Fe4Pt3Pd2 (#12), (0 0 1)-oriented surface, 7.7 Å film by HSE12s (remark: doubtful: it includes the strain energy of another functional's geometry) => surface energy γ 1.78 J m⁻²
Ti3Fe2Al (#123), (1 0 1)-oriented surface, 11.1 Å film by EAM (force field) => surface energy γ 1.61 J m⁻²
MgCd3Se3Te (#156), (11-20)-oriented surface, 6.5 Å film by HSE06 => surface energy γ 0.30 J m⁻²
MgLa2Y (I-4m2), (100) surface, 12.3 Å film by PBEsol => surface energy γ 0.88 J m⁻²
La3FeAl3Si2 (#189), (10-10)-oriented surface, 12.2 Å film by HSE06 (remark: doubtful: it includes the strain energy of another functional's geometry) => surface energy γ 1.06 J m⁻²
KTlAu2Te2 (#164), (11-20)-oriented surface, 7.0 Å film by PBEsol => surface energy γ 0.30 J m⁻²
PtPd2Te6 (#148), (10-11)-oriented surface, 11.3 Å film by PET-MAD-S 1.6 (machine-learned potential) => surface energy γ 0.61 J m⁻²
InGa2Al3P6 (#5), (1 0 0)-oriented surface, 17.6 Å film by HSE06 => surface energy γ 0.90 J m⁻²
HgSe (#59), (0 0 1)-oriented surface, 6.4 Å film by PBEsol => surface energy γ 0.33 J m⁻²
ScNbO4 (#15), (0 1 0)-oriented surface, 5.2 Å film by HISS (remark: doubtful: it includes the strain energy of another functional's geometry) => surface energy γ 1.17 J m⁻²
In4AlP2Sb3 (#44), (0 1 0)-oriented surface, 6.6 Å film by WC (remark: doubtful: it includes the strain energy of another functional's geometry) => surface energy γ 0.59 J m⁻²
IrNi5Zn4 (#123), (1 0 1)-oriented surface, 5.2 Å film by HSE06 (remark: doubtful: it includes the strain energy of another functional's geometry) => surface energy γ 1.92 J m⁻²
AlAsO4 (#65), (1 0 0)-oriented surface, 9.0 Å film by LDA (remark: doubtful: it includes the strain energy of another functional's geometry) => surface energy γ 2.63 J m⁻²
TiRhCu2 (I4/mmm), (100) surface, 3.6 Å film by PBEsol => surface energy γ 2.19 J m⁻²
Y2Pt6P (#166), (10-11)-oriented surface, 14.0 Å film by r2SCAN => surface energy γ 1.42 J m⁻²
MgSc5Pt4 (#123), (1 1 0)-oriented surface, 9.4 Å film by PBEsol => surface energy γ 1.31 J m⁻²
Hf2Nb2CN2 (#44), (0 1 0)-oriented surface, 8.9 Å film by PET-OMAD-S (machine-learned potential) => surface energy γ 1.68 J m⁻²
TaPtCuZn (#216), (1 1 0)-oriented surface, 8.7 Å film by AM05 (remark: doubtful: it includes the strain energy of another functional's geometry) => surface energy γ 2.38 J m⁻²
FeCr2Se4 (#12), (0 1 0)-oriented surface, 5.4 Å film by MACE-MPA-0 (machine-learned potential) => surface energy γ 0.49 J m⁻²
Ti5In2Sn (I4/mmm), (100) surface, 8.3 Å film by r2SCAN => surface energy γ 1.53 J m⁻²
Mo4Rh5Zn (#123), (1 1 0)-oriented surface, 7.7 Å film by WC (remark: doubtful: it includes the strain energy of another functional's geometry) => surface energy γ 3.08 J m⁻²
scheelite-type CsTcO4 (I41/a), (001) surface, 3.5 Å film by r2SCAN => surface energy γ 0.15 J m⁻²
Nb2C (#164), (10-10)-oriented surface, 8.1 Å film by PBEsol => surface energy γ 3.36 J m⁻²
Hg3STe2 (I-4m2), (100) surface, 8.9 Å film by LAK (remark: doubtful: it includes the strain energy of another functional's geometry) => surface energy γ 0.13 J m⁻²